First-principles data

## In5GaAs3Sb3 [Pmm2], +1.5% biaxial strain in the (100) plane
r2SCAN results
strain energy per atom: 4.343 meV atom⁻¹
average of the two in-plane principal stresses (tension taken as positive): 1.507 GPa

## ZnPo [P63mc], +2% biaxial strain in the (0001) plane
SG4 results
strain energy per atom: 5.565 meV atom⁻¹
average of the two in-plane principal stresses (tension taken as positive): 1.505 GPa

## Hf3Zr3PdSb2 [No. 189], biaxial ε∥ = +1.5%, (0001) plane
r2SCAN results
remark: doubtful
strain energy per atom: 6.934 meV atom⁻¹

## ordered InTe0.5Se0.5 [No. 69], biaxial ε∥ = -1.5%, (010) plane
MACE-MPA-0 (machine-learned potential) results
strain energy per atom: 2.581 meV atom⁻¹
average of the two in-plane principal stresses (tension taken as positive): -0.881 GPa

## YLuCl2Br4 [No. 5], biaxial ε∥ = +0.75%, (001) plane
r2SCAN+D3(BJ) results
strain energy per atom: 0.326 meV atom⁻¹
average of the two in-plane principal stresses (tension taken as positive): 0.303 GPa

## Sc2NbB6 [P6/mmm], +5.4% shear strain between [11-20] and [1-100]
PET-OMAD-S (machine-learned potential) results
strain energy per atom: 20.75 meV atom⁻¹
σ_shear: 13.14 GPa

## FeIrPt6 [I4/mmm], +2% biaxial strain in the (001) plane
PET-OMat-S (machine-learned potential) results
strain energy per atom: 9.044 meV atom⁻¹
average of the two in-plane principal stresses (tension taken as positive): 4.737 GPa

## Cs2PoI6 [No. 225], biaxial ε∥ = +4.5%, (110) plane
rev-vdW-DF2 results
strain energy per atom: 12.73 meV atom⁻¹
average of the two in-plane principal stresses (tension taken as positive): 0.904 GPa

## YIr2In [No. 194], uniaxial strain ∥ [1-100]: +4.5%
PET-MAD-S 1.6 (machine-learned potential) results
strain energy per atom: 12.95 meV atom⁻¹
longitudinal stress in uniaxial tension (+) or compression (−): 4.588 GPa

## ordered Sc3Te0.5Se0.5 [No. 38], biaxial ε∥ = +1%, (001) plane
r2SCAN results
strain energy per atom: 2.283 meV atom⁻¹
average of the two in-plane principal stresses (tension taken as positive): 1.475 GPa

## Ruddlesden-Popper Sr2TiO4 [I4/mmm], +1.5% shear strain between [110] and [001]
rigid-ion Morse (force field) results
strain energy per atom: 0.475 meV atom⁻¹
σ_shear: 0.766 GPa

## LaFCl2 [P63/mmc], +1.6% biaxial strain in the (0001) plane, other dimensions held
vdW-DF-C09 results
remark: doubtful: it relaxed to a cell whose proportions differ from the given one's by over 8%
strain energy per atom: 6.596 meV atom⁻¹
average of the two in-plane principal stresses (tension taken as positive): 2.744 GPa

## Y2Mn2Ga2B [No. 12], biaxial ε∥ = +0.5%, (100) plane
PET-OMAD-S (machine-learned potential) results
strain energy per atom: 0.551 meV atom⁻¹
average of the two in-plane principal stresses (tension taken as positive): 0.868 GPa

## Pt5CuP [No. 123], uniaxial strain ∥ [100]: -1.2%
PET-MAD-S 1.6 (machine-learned potential) results
strain energy per atom: 1.040 meV atom⁻¹
longitudinal stress in uniaxial tension (+) or compression (−): -1.899 GPa

## Li4SiGeS6 [No. 8], biaxial ε∥ = -1.5%, (001) plane
vdW-DF-cx results
strain energy per atom: 1.891 meV atom⁻¹
average of the two in-plane principal stresses (tension taken as positive): -1.024 GPa

## LaAlF6 [No. 225], uniaxial strain ∥ [110]: -1%
CHGNet 0.3.0 (machine-learned potential) results
strain energy per atom: 0.069 meV atom⁻¹
longitudinal stress in uniaxial tension (+) or compression (−): -0.142 GPa

## LaMnPtGe2 [No. 119], -3% biaxial (001) strain at constant perpendicular cell length
PBEsol results
remark: doubtful
strain energy per atom: 28.01 meV atom⁻¹

## face-centered cubic rhodium, uniaxial strain ∥ [110]: -1%
CHGNet 0.3.0 (machine-learned potential) results
strain energy per atom: 0.737 meV atom⁻¹
longitudinal stress in uniaxial tension (+) or compression (−): -1.607 GPa

## BaBF5 [Pmn21], +1% biaxial strain in the (001) plane
PBEsol results
strain energy per atom: 0.384 meV atom⁻¹
average of the two in-plane principal stresses (tension taken as positive): 0.847 GPa

## CdZnGeSe4 [No. 82], biaxial ε∥ = -1.5%, (001) plane
MACE-MPA-0 (machine-learned potential) results
strain energy per atom: 2.220 meV atom⁻¹
average of the two in-plane principal stresses (tension taken as positive): -0.894 GPa

## NbCr3Al2C2 [No. 156], biaxial ε∥ = -2%, (0001) plane
HSE06 results
strain energy per atom: 12.42 meV atom⁻¹
average of the two in-plane principal stresses (tension taken as positive): -8.607 GPa

## dry ice (carbon dioxide), uniaxial strain ∥ [110]: -1.5%
rev-vdW-DF2 results
strain energy per atom: 0.332 meV atom⁻¹
longitudinal stress in uniaxial tension (+) or compression (−): -0.213 GPa

## In4N2AsSb [No. 115], uniaxially strained by +1.5% along [100], zero transverse strain
PET-OMat-S (machine-learned potential) results
strain energy per atom: 1.566 meV atom⁻¹
longitudinal stress in uniaxial tension (+) or compression (−): 1.373 GPa

## Cr2Ir [No. 63], biaxial ε∥ = -3%, (001) plane
PBEsol results
strain energy per atom: 26.28 meV atom⁻¹
average of the two in-plane principal stresses (tension taken as positive): -14.34 GPa